| Crystal | Space group | Case | Theory | Remark | Electron effective mass [electron masses] | observed |
|---|---|---|---|---|---|---|
| rhombohedral Zr3La4O12 | R-3, rhombohedral | - | PBE | - | 1.71 | - |
| orthorhombic Ti2ZrSr3O9 | Cmmm, orthorhombic | -0.75% biaxial strain parallel to (001) | LDA | - | 0.56 | - |
| monoclinic ordered Ga0.625Al0.375N | Cm, monoclinic | +2.4% biaxial strain parallel to (001) | PBE | - | 0.20 | - |
| α-rhombohedral B | - | biaxially strained by -2.4% in the (10-10) plane, cell otherwise fixed | PBEsol | - | 1.61 | unstrained B (β-rhombohedral, R-3m): electron mass 4.5 m_e |
| tetragonal ordered Sn0.125Si0.375Ge0.5 | P-4m2, tetragonal | uniaxial [001] strain of +1.6% | PBE | doubtful: the gap is so narrow that the bands may be inverted | 0.14 | - |
| cubic BaTiO3 | Pm-3m | -4.5% biaxial strain in the (110) plane | PBE | - | 0.52 | unstrained BaTiO3 (P4mm): electron mass 6.5 m_e |
| vacancy-ordered double perovskite Cs2PtCl6 | Fm-3m | +0.75% biaxial strain in the (001) plane | WC | - | 0.87 | - |
| tetragonal ordered In0.5Al0.5Sb | P-4m2, tetragonal | +1.5% [001]/[110] shear strain | PBE | - | 0.05 | - |
| SrCaSn2O6 | Fm-3m | at 7.5 GPa | revTPSS | - | 0.23 | - |
| tetragonal MgCaNH | I-4m2, tetragonal | - | PBE+rVV10L | - | 0.42 | - |
| trigonal PtSnS4 | P-3m1, trigonal | +2.25% biaxial strain parallel to (0001) | PBE+D3(BJ) | - | 0.39 | - |
| rhombohedral ordered Mg0.5Zn0.5SnO3 | R3, rhombohedral | - | PBE | - | 0.21 | - |
| monoclinic ordered Ge0.4Si0.6 | Cm, monoclinic | under an applied pressure of 1 GPa | GFN1-xTB (tight binding) | doubtful | 0.32 | - |
| rhombohedral ordered AlP0.5As0.5 | R3m, rhombohedral | uniaxial [0001] strain of -1.5% | r2SCAN+D4 | - | 0.32 | - |
| beta-Si3N4 | - | +2% biaxial strain parallel to (10-10) | GFN1-xTB (tight binding) | doubtful | 1.37 | Si3N4 (amorphous): electron mass 0.5 m_e (film, approximate value) |
| Cu3VSe2S2 | Cmm2 | +1.2% biaxial strain in the (010) plane | r2SCAN | doubtful | 1.70 | - |
| GeBi3SbTe7 | P3m1 | -1.2% biaxial strain in the (0001) plane | rev-vdW-DF2 | - | 0.11 | - |
| orthorhombic KCO2 | Pbam, orthorhombic | +3% [010]/[001] shear strain | revPBE | - | 1.69 | - |
| rhombohedral TiSi3O8 | R3m, rhombohedral | uniaxial [1-100] strain of -4.5% | PBEsol | doubtful | 5.80 | - |
| scheelite-type TcAgO4 | - | uniaxial [001] strain of +2% | optB88-vdW | doubtful | 1.04 | - |
| rhombohedral ordered GaTe0.25Se0.5S0.25 | R3m, rhombohedral | -2.4% biaxial strain parallel to (0001) | PBE+D3 | - | 0.33 | - |
| monoclinic Al4GaYN6 | Cm, monoclinic | - | rSCAN | - | 0.29 | - |
| InGa3Al2N6 | R3 | +3% biaxial strain in the (0001) plane, other dimensions held | PBEsol | - | 0.17 | - |
| polar orthorhombic ZrO2 | - | - | PBE | doubtful | 1.27 | - |
| triclinic ZrSi2GeO8 | P-1, triclinic | - | mBJ | - | 0.78 | - |
| rhombohedral ZrMg2SiO6 | R3, rhombohedral | - | r2SCAN | doubtful | 1.46 | - |
| SnO2 | P3221 | - | PBE | - | 0.37 | SnO2 (P42/mnm): electron mass 0.3 m_e (density-of-states) |
| orthorhombic NbTaO5 | Pmc21, orthorhombic | uniaxial [010] strain of +1.5% | AM05 | doubtful | 1.05 | - |
| Lu2GeSiO7 | Pm | - | PBE | - | 0.46 | - |
| rhombohedral ordered Ge1.5Si1.5N4 | R-3m, rhombohedral | biaxially strained by +1.5% in the (0001) plane, cell otherwise fixed | PBE+D3(BJ) | - | 0.32 | - |
| rhombohedral ordered Hf0.5Zr0.25Ti0.25O2 | R3m, rhombohedral | - | r2SCAN+D3(BJ)-ATM | - | 2.75 | - |
| rhombohedral InYN2 | R-3m, rhombohedral | - | LDA | - | 0.20 | - |